Simulation summary

RPBE predicts that YZn5 (space group P6/mmm) (remark: −0.62 eV and −0.37 eV on other faces) has a RPBE adsorption energy of Cl relative to that of OH of -0.589 eV.